Computed values

formula & space group & case & theory & remark & result \\
\hline
clean Si(100)-p(2×2) with buckled dimers & - & band of the antisymmetric C-H stretch of CH3 bonded to N (the higher in wavenumber of 2 such; 2 modes per cell) at the reacting site after the step SiMe3(NMe2) → SiMe3* + NMe2*, 1.2 nm² surface cell & r2SCAN+rVV10 & the product may have lower forms & harmonic wavenumber (intensity-weighted mean) 3082 cm-1; anharmonic wavenumber (Morse estimate) 2953 cm-1; harmonic wavenumber with D in place of H 2280 cm-1 \\
bare (-111) surface of monoclinic ZrO$_{2}$ & - & Xe atom (bonded to Zr of the surface) of reacted XeF2 (split into Xe (on Zr) and 2 × F (on Zr)), at a coverage of 0.75/nm² & r2SCAN on r2SCAN+rVV10 geometries & other products may be lower & Bader charge of Xe (ground state) 0.05 e; Bader charge of Xe (with the core hole, counting its charge) 0.95 e; adsorbate's gain of Bader electrons with the core hole (which overstates the charge transfer) 0.12 \\
an isolated pair of neutral Al and La atoms & - & lowest electronic state found & scalar-relativistic r2SCAN & - & highest occupied orbital energy (1.2 Å apart) -3.33 eV; highest occupied orbital energy (1.3 Å apart) -3.63 eV; highest occupied orbital energy (1.4 Å apart) -3.68 eV; highest occupied orbital energy (1.5 Å apart) -3.70 eV; highest occupied orbital energy (1.6 Å apart) -3.67 eV; highest occupied orbital energy (1.8 Å apart) -3.48 eV \\
gaseous PI3 & - & name: phosphorus triiodide & B2GP-PLYP-D3(BJ)//ωB97X-D3(BJ) & - & vertical ionization energy 8.85 eV \\
[Ce(H$_{2}$PO$_{4}$)(H$_{2}$O)$_{7}$]²⁺ dissolved in water & - & square antiprismatic, doublet, ligand bound by 1 phosphoryl O, protonated at phosphoryl O ×2; ligand, in any protonation state: phosphate & B3LYP-D4/C-PCM with no outer waters & - & bond length from Ce to the ligand's phosphoryl O 2.389 Å; shortest bond length from Ce to water 2.569 Å; longest bond length from Ce to water 2.662 Å \\
GaN & P63mc & wurtzite structure, in tension along [2-1-13], other stresses relaxed & r2SCAN meta-GGA & - & transverse strain (along [01-10], at 1% tensile strain) -0.2 %; transverse strain (along [01-10], at 2.5% tensile strain) -0.4 %; transverse strain (along [01-10], at 5% tensile strain) -0.8 %; transverse strain (along [01-10], at 7.5% tensile strain) -1.1 %; transverse strain (along [01-10], at 10% tensile strain) -1.3 %; transverse strain (along [01-10], at 12.5% tensile strain) -1.4 % \\
baddeleyite-type hafnium dioxide & - & Sn dopant on a Hf site, most stable geometry for each charge state & HSE06 hybrid DFT & the supercell may bias an open shell's anisotropy; not checked against measurements & change in formation energy at a hydrostatic volume change of -1.5% (charge +1, Fermi level at the valence band top) 12 meV; change in formation energy at a hydrostatic volume change of +1.5% (charge +1, Fermi level at the valence band top) -28 meV; change in formation energy at -2% biaxial strain in the (001) plane (charge +1, Fermi level at the valence band top) -78 meV; change in formation energy at +2% biaxial strain in the (001) plane (charge +1, Fermi level at the valence band top) -11 meV; change in formation energy at -1% strain under uniaxial stress along [100] (charge +1, Fermi level at the valence band top) -6 meV; change in formation energy at +1% strain under uniaxial stress along [100] (charge +1, Fermi level at the valence band top) 1 meV \\
clean (110) facet of Mo & - & reaction [C4H9S]* + Mo(CO)6 → [C4H9S]Mo(CO)5* + CO at a full inhibitor layer of butanethiol (bound by BuSH → C4H9S* + ½ H2; 5.9 per nm²), less one molecule per cell,, surface cell area 1.54 nm² & optB88-vdW//r2SCAN+rVV10 & not checked against measurements; from a constrained structure, not a true saddle & transition-state energy (relative to the separated reactants) 2.09 eV; activation barrier (from the adsorbed state) 2.58 eV \\
amorphous Al$_{2}$O$_{3}$ bearing 7.2 fluorine atoms per square nanometer & - & surface Al atom (bonded to 2 F and O, and to C of the adsorbate; level with the adsorbate-free surface's top heavy atom) beside reacted InMe3 (split into C2H6In (on F) and CH3 (on Al)), at a coverage of 0.90/nm² & HSE06 ΔSCF on r2SCAN+rVV10 geometries & its lab check passed, but had no case like this; one small patch, and a learned potential made the glass; the surface is metastable, as it has a lower form; its calibration, in a metal, may not carry over; other products may be lower & core-level Al 2p3/2 binding energy (from the vacuum level of the adsorbate-free surface, calibrated to one measured line) 81.21 eV \\
amorphous InGaZnO$_{4}$ cooled from the melt at 3 K/ps & - & O atom (bonded to 1 In and 2 Ga; 2.73 Å from the defect) at an O vacancy (charge +2; the missing O was bonded to 3 In; nearest metals In at 2.2 Å, In at 2.3 Å, In at 2.4 Å, Zn at 2.8 Å and Ga at 3.4 Å) & r2SCAN meta-GGA & not checked against measurements; a learned potential made the glass; includes a lasting rearrangement of the glass; without the cell's charged background, about 0.2 eV higher per unit of positive charge; with the core hole its sign may differ & initial-state O 1s binding-energy shift (relative to its element's mean in the defect-free film) 0.52 eV; initial-state O 1s binding-energy shift (relative to the same atom without the defect) -0.09 eV \\
amorphous In-Ga mixed oxide with a molar In-to-Ga ratio of 1:1 & - & In atom (with a share of the trapped electrons; neighbours O at 2.12, 2.16, 2.20 and 2.24 Å; nearest metal In at 2.87 Å; 2.98 Å from the defect) at interstitial H (charge -1; as a hydroxyl; nearest metals In at 2.7 Å, In at 2.7 Å, Ga at 2.9 Å, In at 3.0 Å and In at 3.0 Å) & LAK ΔSCF on r2SCAN geometries & not checked against measurements; a learned potential made the glass; metals trap two of the electrons, and in HSE06 such forms are almost never as stable as charge +1; without the cell's charged background, about 0.2 eV higher per unit of positive charge & core-level In 3d binding-energy shift (relative to its element's mean in the defect-free film) -0.55 eV \\
H impurity at the Σ7 (321)[-111] symmetric tilt grain boundary of face-centered cubic Ir & - & one impurity atom per 0.83 nm² & DFT (PBEsol) & the same calculation in r2SCAN missed its lab check & segregation energy from an interstitial site in bulk Ir (negative if bound) (most stable site) -0.71 eV \\
the reaction cyclo[C(CH(CH3)2)CH2CH2CH(CH3)CHCH]* → cyclo[C(CH(CH3)2)CH2CH2C(CH3)CHCH]* + H* on Ru(10-15) & - & - & r2SCAN+rVV10//rev-vdW-DF2 & the same calculation in rev-vdW-DF2 missed its lab check & activation barrier from the adsorbed reactant 0.28 eV \\
platinum & Fm-3m & substitutional Ta on the Pt site at the (111) intrinsic stacking fault & r2SCAN meta-GGA & not checked against measurements & segregation energy (on the site nearest the fault plane, negative if bound) -0.077 eV; segregation energy (on the lowest site near the fault, negative if bound) -0.079 eV \\
gaseous Ir(EtCp)(CO) & - & - & ωB97M-V//ωB97X-D3(BJ) & - & ground-state spin multiplicity 3 \\
rock salt Al0.83Sc0.17N with compensating vacancies on 2.08% of the cation sites and compensating vacancies on 2.08% of the N sites & - & fully relaxed, single Al$_{39}$Sc$_{8}$N$_{47}$ SQS & r2SCAN+rVV10 & - & effective coordination number of Al 5.7; mean bond length of Al 2.033 Å; effective coordination number of Sc 5.8; mean bond length of Sc 2.144 Å; effective coordination number of N 5.7; mean bond length of N 2.048 Å \\
lutetium and niobium co-doped tetragonal-phase ZrO$_{2}$ (P42/nmc), at 12.5% and 12.5% of cation sites, respectively & - & fully relaxed, single Zr$_{24}$Lu$_{4}$Nb$_{4}$O$_{64}$ SQS & HSE06 on r2SCAN+rVV10 geometries & not checked against measurements & calculated band gap (counting any defect levels) 4.77 eV \\
adsorbed SiH$_{3}$(OH) on alpha-cristobalite SiO$_{2}$(101), 4.9 single SiOH/nm² & - & non-dissociative adsorption, θ = 0.61 nm⁻² & HSE06-D3//r2SCAN+rVV10 & the same calculation in r2SCAN+rVV10 missed its lab check & adsorption energy (negative if bound) -0.76 eV \\
dissociative electron ionisation of an isolated MoOS$_{2}$ molecule into MoS$_{2}$⁺, atomic oxygen and 2 outgoing electrons & - & - & ωB97M-V//ωB97X-D3(BJ) & not checked against measurements & thermochemical threshold energy at 0 K 13.76 eV \\
single gas-phase pair of neutral Fe and La atoms & - & lowest electronic state found, relative to the separated-atom limit & scalar-relativistic LDA & not checked against measurements & interaction energy (1.3 Å apart) 21.21 eV; interaction energy (1.4 Å apart) 9.367 eV; interaction energy (1.5 Å apart) 2.172 eV; interaction energy (1.6 Å apart) -2.028 eV; interaction energy (1.8 Å apart) -5.281 eV; interaction energy (2 Å apart) -5.501 eV \\
reaction of SiF$_{3}$-NHSiH$_{3}$ (Si3N4 cluster model) with two HF in water to break the Si–N bond & - & reactants plus 3 explicit H2O, preformed etchant complex conc. 1 M, associative mechanism & PBE0-D3(BJ)/SMD//B3LYP-D4 & this method missed its lab check & Gibbs energy of the product complex relative to the separated reactants (25 °C) -63.5 kJ/mol \\
(2×1) phase of H-covered Si(001) & - & reaction GaCl3(g) + H* → GaCl2* + HCl(g) (exchange with a surface group; the two bonds swap partners) at a surface Ge atom next to Ge, 2.36 nm² supercell & ωB97M-V//r2SCAN+rVV10 & not checked against measurements & adsorption energy before reaction (negative if bound) -0.69 eV; reaction energy (from the separated reactants to the separated products) 0.01 eV; reaction energy (from the separated reactants to the adsorbed products, before desorption) -0.34 eV; desorption energy of the gaseous product 0.36 eV \\
4H-SiC & P63mc & vacancy of C next to interstitial H, 4H polytype, charge 0, spin 1/2, on the quasi-cubic site of C, about Cs symmetry, nucleus: Si with 1 H at 1.56 Å and 3 C at 1.86 to 1.88 Å, 3.26 Å from the atom with the most spin & DD-PBE0 on HSE06 geometries & the isotropic part lacks core polarization & isotropic ²⁹Si hyperfine coupling a -151 MHz; axial ²⁹Si hyperfine coupling b (A∥ = a + 2b) -21.8 MHz \\
Cl_i in a stack of amorphous SiO$_{2}$ between Mo(110) electrodes at 1.8 excess O per square nanometre & - & 1.9 Å from the outermost electrode layer at interface 1, areal density 8.9×10¹³ cm⁻² & r2SCAN meta-GGA & one site in one model & number of Bader electrons that the electrode gains from the defect -0.55; length of the Cl atom's shortest bond, to Mo 2.45 Å; Bader charge of the Cl atom -0.60 e \\
gas-phase dissociation Ga(allyl)⁺ → Ga + allyl⁺ & - & - & ωB97M-V//ωB97X-D3(BJ) & not checked against measurements & dissociation energy at 0 K 3.01 eV \\
SiClI* ⟶ SiCl* + I* at the Si-terminated (011) facet of PtSi (lattice constants b < a < c) & - & - & rev-vdW-DF2 & - & Si-I distance in the transition state (breaking bond) 2.96 Å; magnitude of the transition state's imaginary frequency (rigid slab) 22 cm-1; net Bader charge on the adsorbate in the transition state 0.08 e; zero-point correction to the forward barrier -0.01 eV \\
rearranged form of fluorinated β-Ga2O3(010), with terminal F and bridging F, after replacing 2.2 O per nm² by 2 F each & - & 1.37 nm² supercell & r2SCAN+rVV10 & a rebuilt layer, which a real surface needn't reach; from a provisional projection & mean F-Ga ICOHP (added F bonded to 2 Ga) -4.57 eV; mean F-Ga bond order ICOBI (added F bonded to 2 Ga) 0.39 \\
aqueous species Fe(CH$_{2}$N$_{5}$)(H$_{2}$O)$_{5}$⁺ & - & octahedral, quintet, ligand bound by 1 ring N; ligand, in any protonation state: 5-aminotetrazolate & B3LYP-D4/C-PCM with no outer waters & - & highest harmonic wavenumber 3829 cm-1 \\
splitting of chemisorbed SiH$_{2}$N(CH$_{3}$)$_{2}$ into adsorbed SiHN(CH$_{3}$)$_{2}$ and a hydrogen adatom on Si-terminated CoSi$_{2}$(111) & - & - & optB88-vdW//rev-vdW-DF2 & not checked against measurements & reaction energy (each species adsorbed separately) 0.11 eV \\
single gas-phase pair of neutral Y and Cd atoms & - & lowest electronic state found, interaction energy divided by the bare nuclear Coulomb repulsion & scalar-relativistic r2SCAN & not checked against measurements & screening function (0.3 Å apart) 0.123; screening function (0.35 Å apart) 0.0982; screening function (0.4 Å apart) 0.0784; screening function (0.45 Å apart) 0.0623; screening function (0.5 Å apart) 0.0505; screening function (0.6 Å apart) 0.0348 \\
anatase (titanium(IV) oxide) & - & Cu dopant on a Ti site, charge 0, spin 3/2, about C2v symmetry, nucleus: Ti with 6 O at 1.81 to 2.10 Å, 3.15 Å from the atom with the most spin, mean of 2 alike & r2SCAN on HSE06 geometries & a lower, rearranged state exists & net spin on the atom (in its Voronoi cell) -0.024 electrons \\
biaxially strained (+1.5%) clean Si(001)-(2×1) & - & neutral Sn atom on Si's site, 2.44 nm² supercell & r2SCAN+rVV10 & this method missed its lab check & segregation energy from the ninth atomic layer to the top atomic layer (negative if favourable) -0.90 eV; segregation energy from the ninth atomic layer to the second atomic layer (negative if favourable) -0.29 eV; segregation energy from the ninth atomic layer to the third atomic layer (between the dimer rows) (negative if favourable) -0.36 eV; segregation energy from the ninth atomic layer to the fourth atomic layer (between the dimer rows) (negative if favourable) -0.26 eV; segregation energy from the ninth atomic layer to the fourth atomic layer (under a dimer row) (negative if favourable) 0.15 eV; segregation energy from the ninth atomic layer to the sixth atomic layer (negative if favourable) -0.02 eV \\